Computed values

Crystal; Symmetry; Case; Functional; Remark; Result
MgZr2; R-3m; r2SCAN structure; PBEsol; -; "G/A (ballistic) across (0001) 0.217 ×10¹⁵ S/m²; G/A (ballistic) across (10-10) 0.465 ×10¹⁵ S/m²; G/A (ballistic) across (11-20) 0.476 ×10¹⁵ S/m²; G/A (ballistic) across (10-11) 0.462 ×10¹⁵ S/m²"
amorphous In-Ga mixed oxide with a molar In-to-Ga ratio of 2:1; -; "Ga atom (neighbours O at 1.95, 1.96, 1.97, 2.01 and 2.05 Å; H at 1.81 Å; nearest metal In at 3.12 Å; 1.81 Å from the defect) at interstitial H (charge -1; as H on metal; nearest metals Ga at 1.8 Å, In at 1.8 Å, In at 2.9 Å, Ga at 3.0 Å and Ga at 3.3 Å)"; HSE06 ΔSCF on r²SCAN geometries; "not checked against measurements; a learned potential made the glass; usually not the lowest form at this charge; without the cell's charged background, about 0.2 eV higher per unit of positive charge"; gallium 2p core-level binding energy minus its mean value in the film without defects -0.60 eV
cubic ZnO (100) slab model (rock salt, Fm-3m, 4 cation layers, no substrate); -; bare; r²SCAN+rVV10; this method missed its lab check; "Δd_1,2/d_bulk (cation layers counted from the surface, average of both surfaces) -1.9 %; Δd_2,3/d_bulk (cation layers counted from the surface, average of both surfaces) 0.8 %"
Mo(110) with half a monolayer of O adsorbed at three-fold hollows in a (2×1) pattern; -; "Si atom (in H6NSi3; bonded to 2 H and N, and to O of the surface; one of 2 alike) of reacted trisilylamine (split into H6NSi3 (on Mo and O) and 3 × H (on Mo)), coverage 0.89 per nm²"; PBEsol ΔSCF on r²SCAN+rVV10 geometries; "not checked against measurements; other products may be lower"; Si 2p3/2 core-level shift with respect to gaseous SiH3(NSi2H6) (its Si bound to 3 H and N) after addition of the adsorbate-free surface work function -0.42 eV
reactant complex of the gas-phase ligand exchange Cu(P(CH3)3)(acac) + AlH3 → CuH(P(CH3)3) + AlH2(acac); -; "singlet; acac: acetylacetonate"; ωB97X-D3(BJ); -; "interatomic distance R(Cu-O) for the bond cleaved during the reaction 1.99 angstrom; Mayer bond order for the copper–oxygen bond that undergoes cleavage in the reaction 0.62; interatomic distance R(Al-H) for the bond cleaved during the reaction 1.62 angstrom; Mayer bond order for the aluminum–hydrogen bond that undergoes cleavage in the reaction 0.88; separation of the copper and hydrogen atoms between which the reaction forms a bond 2.80 angstrom; copper-hydrogen bond order from Mayer analysis for the bond that the reaction forms 0.02"
reactant complex of the gas-phase oxidative addition Mo(CH2CHCH2)Cp(CO) + HI → MoH(CH2CHCH2)CpI(CO); -; singlet; ωB97X-D3(BJ); -; "S − S(separated reactants) at 298 K and 1 bar -148.7 J/(mol K); Hirshfeld partial charge summed over the first reactant's atoms -0.19 e"
Pd4Sc5Si6; #71; r2SCAN structure, axes a < b < c; PBEsol; -; "a-axis ρ₀λ figure of merit in the constant-mean-free-path approximation 22.9 ×10⁻¹⁶ Ω m²; product of bulk resistivity and electron mean free path for current along b, with constant mean free path 40.2 ×10⁻¹⁶ Ω m²; ρλ along the c axis at constant λ 66.3 ×10⁻¹⁶ Ω m²; ρ·λ (constant-MFP model, with ρ taken as 3/Tr σ) 35.9 ×10⁻¹⁶ Ω m²"
GaCl3 adsorbed on Si(100)-(2×1), with one H on each dimer atom; -; coverage 0.85 per nm², intact; HSE06-D3//r²SCAN+rVV10; "not checked against measurements; counts from the monomer, though the vapour can be largely dimers; at best metastable, as a reacted form is lower in r2SCAN+rVV10"; adsorption energy, defined as E(adsorbate/surface) − E(surface) − E(free adsorbate) -0.82 eV
SiO2 on (001) silicon; -; "Si atom (bonded to 1 F at 1.59 Å, 1 O at 1.62 Å and 2 Si at 2.32 to 2.33 Å; bonded to the added F; 1.3 Å into the Si from the interface) at a Si dangling bond (backed by two Si and one O) with added F (charge 0; 0.7 Å into the Si from the interface) in a stack"; PBEsol ΔSCF on HSE06 geometries; "atoms' shifts narrowly missed their lab check; one small model of the interface; the frozen core made Si's shifts 12% too large in test molecules"; "Si 2p CLS vs. the average BE inside defect-free Si 1.63 eV; initial-state component of the Si 2p binding-energy shift, referenced to the average peak position inside the pristine silicon 0.87 eV; final-state component of the Si 2p CLS (vs. defect-free Si interior average) 0.76 eV"
the reaction Ru(C2H5)Cp(CO)2* + O* → Ru(CH3CH)Cp(CO)2* + OH* on Ru(0001) precovered with 5.0 O per nm²; -; 1.59 nm² cell; r²SCAN+rVV10//rev-vdW-DF2; the same calculation in rev-vdW-DF2 missed its lab check on clean surfaces' barriers; activation energy relative to the separately adsorbed reactants 1.16 eV
Al on Cu's site in amorphous Cu50Ta50; -; mean over sites; RPBE on r²SCAN geometries; "not checked against measurements; a learned potential made the glass; only 2 sites gave a value; sites were chosen for an easy hop of the host's atom"; "E_bind to an adjacent Cu vacancy (> 0 for attraction) 0.11 eV; activation barrier for a jump into an adjacent vacant Cu site 0.53 eV"
monoclinic HfO2, space group P21/c; -; clamped to the polar phase's (101) plane at -3% biaxial strain, in its own lowest orientation; r²SCAN+rVV10; the monoclinic phase is strongly distorted; "average effective coordination number of Hf 6.3; average bond length of Hf 2.104 angstrom; average effective coordination number of O 3.2; average bond length of O 2.109 angstrom"
a-Si3N4 surface bearing 4.3 NH2 groups and 4.3 NH groups per nm²; -; reaction N-H* + SiH(NMe2)3 → N-SiH(NMe2)2* + HNMe2 (SiH(NMe2)3 = tris(dimethylamino)silane), 1.16 nm² cell; rev-vdW-DF2//r²SCAN+rVV10; "r2SCAN+rVV10 missed its lab check on barriers; its edge-sharing tetrahedra may be unusually reactive; one patch of a glass that a learned potential made; the slab has a lower form"; ΔE_TS (vs. separated reactants) 0.50 eV
parallel bilayer of SnS2 on H-MoTe2 sliding from AbA BcA to AbA CaB stacking; -; sites lettered from the bottom, anions in capitals, strained to a common lattice; optB86b-vdW; not checked against measurements; lattice parameter a 3.587 angstrom
gaseous Ni(OH)(Me-amd); -; name: (N,N'-dimethylacetamidinato)(hydroxo)nickel; r²SCAN-D4//ωB97X-D3(BJ); the singlet is spin-contaminated, so the true gap may differ much; singlet–triplet electronic energy gap (E_S − E_T) 0.37 eV
monoclinic (P21/c) Hf0.5Zr0.5O2 with Sn on 6.25% of the cation sites; -; stress-free, one quasi-random Hf15Zr15Sn2O64 cell; PBEsol; not checked against measurements; energy referenced to the polar Pca21 structure -51.1 meV per formula unit
amorphous 5:1:6 indium-gallium-zinc oxide; -; "O atom (neighbours Zn at 1.98 Å (which has 4 O), Zn at 2.00 Å (4 O), In at 2.14 Å (4 O), In at 2.23 Å (6 O); 3.18 Å from the defect) at an O vacancy (charge +1; the missing O was bonded to 2 In and 2 Zn; nearest metals In at 1.7 Å, In at 2.1 Å, Zn at 2.4 Å, Zn at 2.7 Å and Zn at 2.9 Å)"; r2SCAN; "a learned potential made the glass; it may ionize in a larger cell; this form is never the stable one in HSE06"; "s-orbital spin population in the atom's PAW sphere 0.005 electrons; p contribution to the atom's net spin in its projector augmented-wave (PAW) sphere 0.060 electrons"
bare (111)-oriented copper surface; -; C atom (bonded to 2 H, C and Al, and to Cu of the surface) of intact adsorbed AlEt3, coverage 1.14 per nm²; r²SCAN ΔSCF on r²SCAN+rVV10 geometries; not checked against measurements; "core-level C 1s binding-energy shift (relative to C bonded to 2 H, C and Al in gaseous AlEt3, after adding the adsorbate-free surface's work function) -0.89 eV; initial-state part of the C 1s shift (relative to C bonded to 2 H, C and Al in gaseous AlEt3, after adding the adsorbate-free surface's work function) 1.92 eV; final-state (screening) part of the C 1s shift (relative to C bonded to 2 H, C and Al in gaseous AlEt3, after adding the adsorbate-free surface's work function) -2.81 eV"
SnNi2P; #62; r2SCAN structure, axes b < c < a; r2SCAN; -; "G/A (ballistic) across (001) 0.341 ×10¹⁵ S/m²; G/A (ballistic) across (100) 0.393 ×10¹⁵ S/m²; G/A (ballistic) across (010) 0.618 ×10¹⁵ S/m²; G/A (ballistic) across (110) 0.627 ×10¹⁵ S/m²; G/A (ballistic) across (101) 0.354 ×10¹⁵ S/m²; G/A (ballistic) across (011) 0.572 ×10¹⁵ S/m²"
amorphous In-Zn mixed oxide with a molar In-to-Zn ratio of 1:2; -; "In atom (bonded to 6 O; 3.75 Å from the defect) at an O vacancy holding one H (charge -1; as H on metal; the missing O was bonded to 4 In; nearest metals In at 1.9 Å, In at 2.2 Å, In at 2.3 Å, In at 2.7 Å and Zn at 2.9 Å)"; r2SCAN; "such values missed their lab check, which had only other elements; a learned potential made the glass; it may ionize in a larger cell; metals trap two of the electrons, and in HSE06 such forms are almost never as stable as charge +1"; "C_Q (e²qQ/h) of ¹¹⁵In -90 MHz; quadrupolar asymmetry 0.23"
gas-phase dissociative ionization e⁻ + SiMe → Si + CH3⁺ + 2 e⁻; -; -; PBE0-D3(BJ)//ωB97X-D3(BJ); not checked against measurements; thermodynamic threshold energy at 0 K 12.96 eV
In/1H-WSe2 free-standing monolayer with a four-Se vacancy cluster made of two adjacent empty columns (one In atom); -; -; rev-vdW-DF2 on r²SCAN+rVV10 geometries; the same calculation in r2SCAN+rVV10 missed its lab check; "binding energy at the most stable site, relative to the free atom (positive = bound) 2.36 eV; most favourable site energy, adatom on the perfect sheet taken as zero -1.65 eV"
aqueous cleavage of the Hf-O bond of Hf(OH)3-OZr(OH)3 (a cluster model of doped or mixed HfO2) by H3PO4; -; 3 further explicit waters, etchant at 1 mol/L, a path on which the metal first binds the new group; r²SCAN-D4/SMD//B3LYP-D4; "this method missed its lab check; rough, as its top isn't a saddle; B3LYP-D4 and ωB97M-V disagree, so the saddle may be misplaced; the metal has fewer neighbors than in many solids, so may react far more easily than its film; the metal may hold too few waters; ωB97M-V's barriers on metals are below measured ones; forms with a further bridge, which can be much lower, were left out"; "largest free energy barrier at 25 °C measured from the reactants or any preceding on- or off-pathway minimum 80.2 kJ mol⁻¹; log10 k (Eyring, per bond, k in s⁻¹, 25 °C, 1 M etchant) -1.3"
AlCu; #12; vacant Al site (Va_Al), cell with β = 125°; RPBE; "the same calculation in r2SCAN missed its lab check on diffusion in compounds; its lowest form is Cu vacancy plus Cu on Al's site"; "migration barrier along the a axis 0.95 eV; E_a for diffusion ∥ a, including the formation energy, stoichiometric material at 300 °C 1.63 eV; a-direction migration barrier E_m (reference: lowest metastable intermediate on the path) 0.82 eV; migration barrier along b 0.78 eV; E_f + E_m for diffusion along [010], stoichiometric crystal at 300 °C 1.46 eV; migration barrier along the b axis relative to the lowest metastable state on the path 0.65 eV"
tungsten (W); -; substitutional Ga (Ga_W); PBEsol; this method missed its lab check; "ΔE^f (hydrostatic, ΔV/V_0 = -1.5%) -43 meV; ΔE^f (hydrostatic, ΔV/V_0 = +1.5%) 34 meV; change in defect formation energy at -2% biaxial strain in the (110) plane -98 meV; change in defect formation energy at +2% biaxial strain in the (110) plane 23 meV; ΔE_f at -1% strain under uniaxial stress along [100] -21 meV; ΔE_f at +1% strain under uniaxial stress along [100] 3 meV"
amorphous InGaZnO4 (cooled at 270 K/ps); -; In atom (bonded to 5 O at 2.04 to 2.38 Å), defect-free, quenched sample 5; r²SCAN with semicore states; "such values missed their lab check, which had only other elements; a learned potential made the glass"; C_Q (e²qQ/h) of ¹¹⁵In 275 MHz
the aqueous equilibrium [Cr(H2O)6]³⁺ + C2H3O2⁻ ⇌ [Cr(C2H3O2)(H2O)5]²⁺ + H2O; -; ligand, in any protonation state: acetate; r²SCAN-D4/SMD//B3LYP-D4 with 12 explicit outer waters; "the same calculation in ωB97M-V/SMD missed its lab check; the method's mean absolute error on like measurements is 1.9 log units"; log10 K_assoc at T = 25 °C 5.2
CH3N* → CH3* + N* on Ni/Si-terminated NiSi(111); -; -; r²SCAN+rVV10//rev-vdW-DF2; the same calculation in rev-vdW-DF2 missed its lab check; E_TS − E_IS, with the adsorbed reactant as initial state 2.29 eV
gas-phase reaction Hf(CH3)2Cp2 + Si(OH)2(OSiH3)2 → Hf(OSi(OH)(OSiH3)2)(CH3)Cp2 + CH4; -; "second reactant: a molecular model of a geminal silanol; surface modeled: silica"; transition-state theory with Eckart tunneling on ωB97M-V//ωB97X-D3(BJ); not checked against measurements; "log10 of the per-collision reaction probability at 100 °C in the high-pressure limit -9.1; log10 of the per-collision reaction probability at 200 °C in the high-pressure limit -9.0; log10 of the per-collision reaction probability at 300 °C in the high-pressure limit -9.0; log10 of the per-collision reaction probability at 400 °C in the high-pressure limit -9.0"
isolated slab with 5 metal-atom layers built from bulk P21/c ZrO2 in the (111) orientation; -; with 2 × (O replaced by 2 F) on each face per 49 Å² cell; r²SCAN+rVV10; not checked against measurements; "Δd_1,2/d_bulk (cation layers counted from the surface, average of both surfaces) 0.5 %; Δd_2,3/d_bulk (cation layers counted from the surface, average of both surfaces) 0.0 %"
amorphous Ga2O3; -; "O atom (bonded to 3 Ga; 2.96 Å from the defect) (the lower in shift of 2 such) at an O vacancy (charge 0; the missing O was bonded to 3 Ga; nearest metals Ga at 1.3 Å, Ga at 1.7 Å, Ga at 3.0 Å, Ga at 3.2 Å and Ga at 3.3 Å)"; r2SCAN; "not checked against measurements; a learned potential made the glass; includes a lasting rearrangement of the glass; with the core hole its sign may differ"; "ΔE_B(O 1s, initial state) with respect to the pristine-film O average 0.27 eV; initial-state O 1s core-level binding energy shift relative to the same atom in the defect-free structure -0.15 eV"
gallium arsenide (GaAs); -; F in an interstitial position (F_i); r2SCAN; -; "Bader charge of the F atom in charge state +1 -0.75 e; Bader charge of the F atom in charge state -1 -0.85 e"